GGA-PBE run on AlB₃N₄ in Cm, Si on the N site (Si_N) (site 5 of 8), 6.25% Si (remark: doubtful) finished: net spin moment of the cell = 0.124 μB, largest spin moment on one atom = 0.024 μB
HSEsol run on InGa₂As₃ in Imm2, (100) face, 4.1 Å film finished: calculated band gap = 2.2 eV
GGA-PBEsol run on B2 HfCo in Pm-3m, (110) surface, 6.6 Å film finished: work function = 4.1 eV
GGA-PBE run on Nb in Im3̄m, neutral interstitial N atom (Nᵢ), 32-atom cell finished: density of states within about 0.4 eV of the Fermi level = 1.175 states/eV per atom